| formula | space group | case | functional | remark | result |
|---|---|---|---|---|---|
| TlZnCl3 | C2/m | - | PBEsol | - | atomic volume 27.2 Å³/atom |
| RbNaS | P4/nmm | (100) surface, 9.3 Å film | SCAN | - | computed smallest valence-to-conduction band gap at the same k-point 2.441 eV |
| ScIn2N3 | P3m1 | - | PBEsol | without LO-TO splitting | maximum zone-center phonon frequency (no LO-TO splitting) 615 cm^-1 |
| Cs2TiBr5I(100) surface | I4mm | t_film = 7.7 Å | HSE06 | - | E_vac − E_CBM 4.20 eV |